Computed values

Formula & Symmetry & Case & Method & Result \\
\hline
CaP$_2$N$_4$ & Cc, #9 & - & r2SCAN+D4 & mean electronic dielectric constant ε$_∞$ 4.168; isotropically averaged refractive index n(λ → ∞) 2.042 \\
Sb3Se2 & R-3m & -1.2% biaxial strain in the (0001) plane & LDA & calculated band gap 0.00 eV \\